gas-phase EI fragmentation pathway SF$_4$ + e⁻ → SF$_3$ + F⁺ + 2e⁻ | ωB97M-V//ωB97X-D3(BJ) (remark: not checked against measurements) | thermodynamic energy threshold E$_{thr}$ at 0 K: 21.49 eV
Nb-substituted 2H-MoSe$_2$ (P63/mmc, 12.5% of the Mo sublattice, 2.0×10²¹ dopants/cm³), layered bulk, neutral dopants in a periodic supercell, undoped r2SCAN+rVV10 lattice parameters, without SOC | HSE06 on r2SCAN+rVV10 geometries (remark: this method missed its lab check; the sampled k-points may miss some valleys) | hole optical effective mass: 0.931 mₑ | bare free-carrier plasmon energy: 1.73 eV
a-HfO$_2$ on a-InGa$_3$Zn$_2$O$_8$, Zn atom (bonded to 3 O at 1.88 to 2.00 Å; 3.6 Å into the amorphous InGa3Zn2O8 from the interface) in a stack | r2SCAN ΔSCF on HSE06 geometries (remark: atoms' shifts narrowly missed their lab check; one small model of the interface) | ΔBE(Zn 2p) vs. the amorphous InGa$_3$Zn$_2$O$_8$ interior mean: 0.02 eV
initially bare amorphous InGaZnO$_4$ surface at an adsorbed HF coverage of 1.7 nm⁻², 1.16 nm² supercell | r2SCAN+rVV10 (remark: a rebuilt layer, which a real surface needn't reach; one patch of a glass that a learned potential made) | mean Bader charge (added F bonded to 1 Ga, 1 In and 1 Zn, with at least one of those over 0.6 Å above it): -0.79 e | mean F-In bond length (added F bonded to 1 Ga, 1 In and 1 Zn, with at least one of those over 0.6 Å above it): 2.186 Å | mean F-Zn bond length (added F bonded to 1 Ga, 1 In and 1 Zn, with at least one of those over 0.6 Å above it): 2.048 Å | mean F-Ga bond length (added F bonded to 1 Ga, 1 In and 1 Zn, with at least one of those over 0.6 Å above it): 2.105 Å